DFT results

Calculations on Cu2AgSbTe4 (space group I-42m) with r2SCAN+rVV10 yield a magnetic moment per atom of 0.00 μB per atom.